1. GaP (gallium monophosphide), O–Si defect pair (O_P–Si_Ga), charge -1, spin 1/2, about C1 symmetry, nucleus: Ga with 4 P at 2.37 to 2.39 Å, 4.25 Å from the atom with the most spin: hybrid DFT (HSE06) (remark: this charge is never the stable one; the isotropic part lacks core polarization) Fermi contact term for ⁶⁹Ga 195 MHz, dipolar hyperfine coupling T(⁶⁹Ga) (A∥ = A_iso + 2T) 4.96 MHz
2. amorphous gallium-zinc oxide (1:1 Ga:Zn), O atom (bonded to 1 Ga and 3 Zn; 3.74 Å from the defect) at interstitial H (charge +1; as a hydroxyl; nearest metals Ga at 2.3 Å, Zn at 2.4 Å, Zn at 2.5 Å, Ga at 2.7 Å and Ga at 2.8 Å): LAK on r2SCAN geometries (remark: such values missed their lab check; a learned potential made the glass) C_Q(¹⁷O) 1.09 MHz
3. interstitially incorporated Ga in amorphous Ta4N5, relaxed from the largest voids, mean over sites: RPBE on r2SCAN geometries (remark: the same calculation in r2SCAN missed its lab check; a learned potential made the glass; some hops end in hardly any well; other atoms move most in some hops; some hops don't start from their lowest state; single hops understate the barrier to diffusion) minimum migration energy for one hop 1.05 eV
4. Ni at the Σ5 (210)[001] symmetric tilt grain boundary in fcc Al, 1.12 solute atoms per nm²: DFT-PBEsol (remark: the same calculation in r2SCAN missed its lab check) most negative segregation energy among the sites, from the most stable site in bulk Al (negative = attractive) -1.00 eV
5. TiN (titanium(III) nitride) (Fm-3m), unsupported nanowire of diameter 1.26 nm with its axis along [111], made, 96 atoms per repeat, as Ti48N48: DFT (r2SCAN) (remark: magnetic here, unlike the bulk, perhaps spuriously) largest local magnetic moment on any atom 0.35 Bohr magnetons, lowest site magnetic moment (largest moment taken as positive) -0.05 Bohr magnetons, summed site magnetic moments Σm_i per 96-atom cell 4.47 Bohr magnetons
6. adsorbate-free rutile-type SnO2(110), ordered monolayer of the thiol C11H24S (R-SH → RS* + H*, R = undecyl, H* on a surface anion), 4.66 molecules per nm², 2 per cell: rev-vdW-DF2 (remark: this kind of calculation missed its lab check; sensitive to the slab's thickness; such tilts were far too large) average angle between the molecular tails and the surface normal 36 deg
7. the aqueous cleavage of the Si-O bond of Si(OH)3-OC(O)CH3 (a cluster model of deposited SiO2) by HF with H3O⁺, 3 further explicit waters, etchant at 1 mol/L, its parts already together, associative path: ωB97M-V/SMD//B3LYP-D4 (remark: this method missed its lab check) ΔE_elec of the reactant complex vs. separated reactants -44.1 kJ/mol, relative electronic energy of TS1 (Si–F formation and H transfer, separated reactants set to zero) -24.3 kJ/mol, electronic energy of the intermediate (IM, adduct) relative to the separated-reactant asymptote -81.0 kJ/mol, electronic energy of the second saddle point (Si-O breaking) relative to the separated-reactant asymptote -65.2 kJ/mol, Eel(product complex) − Eel(separated reactants) -92.7 kJ/mol
8. amorphous In-Ga-Zn oxide (In:Ga:Zn = 2:2:1), O atom (bonded to 2 In and 1 Ga; 3.11 Å from the defect) at interstitial H (charge -1; as a hydroxyl; nearest metals In at 2.6 Å, Ga at 2.7 Å, In at 2.8 Å, Ga at 2.8 Å and In at 2.8 Å): DFT (r2SCAN) (remark: not checked against measurements; a learned potential made the glass; metals trap two of the electrons, and in HSE06 such forms are almost never as stable as charge +1; includes a lasting rearrangement of the glass; without the cell's charged background, about 0.2 eV higher per unit of positive charge; with the core hole its sign may differ) initial-state contribution to the O 1s binding energy shift from the average over O atoms in the defect-free film -0.61 eV, defect-induced initial-state shift in the O 1s binding energy of the same atom -0.33 eV
9. Ag-doped Σ5 (001) twist grain boundary of fcc Ir, substituting for Ir, 2.71 solute atoms per nm²: r2SCAN + Landauer transport (remark: this method missed its lab check on pure metals' clean boundaries; may not be converged) RA_doped − RA_clean 0.162 fΩ m², AR 0.766 fΩ m², electron reflection coefficient R (mean) 60.8 %, Landauer conductance per unit area 0.7940 ×10¹⁵ S/m²
10. amorphous gallium-zinc oxide (5:1 Ga:Zn), Ga atom (bonded to 6 O at 1.93 to 2.25 Å), defect-free, quenched sample 6: DFT (r2SCAN) (remark: such values missed their lab check; a learned potential made the glass) ⁷¹Ga NMR quadrupolar coupling parameter C_Q 13.5 MHz, asymmetry parameter η of the electric field gradient tensor 0.23
11. a free-standing (-201) film of 4 cation layers cut from β (C2/m) Ga2O3, indexed on a 12.2 × 3.0 × 5.8 Å cell, bare: one-shot HSE06 on r2SCAN+rVV10 orbitals and geometries (remark: not checked against measurements) γ_surf (mean of both faces) 0.96 J m-2
12. RhAl (rhodium aluminide) (Pm-3m), Pt dopant on a Rh site (Pt_Rh), rich limits set by the pure elements or spontaneous vacancies, ignoring other compounds: DFT (r2SCAN) (remark: not checked against measurements) solution energy of Pt under Rh-rich conditions, relative to bulk Pt 0.36 eV, solution energy of Pt under Al-rich conditions, relative to bulk Pt -1.43 eV